DFT results

titanium beryllium aluminum boride Ti2BeAlB in Amm2, orthorhombic by phonons alone in r²SCAN, at 300 K → electron λ_mfp (300 K, r2SCAN) 8.4 nm
CaGaAlO4 in P1 by hybrid DFT (HSE06) → calculated minimum direct band gap 5.45 eV, ρ 3.55 g/cm³
lanthanum ruthenium rhodium phosphide LaRuRhP2 in I-4m2, tetragonal by DFT (r2SCAN) → magnetic moment per atom 0.00 μB/atom
AsCsSe2 in Cm, monoclinic by hybrid DFT (HSE06) → formation energy per atom -0.67 eV per atom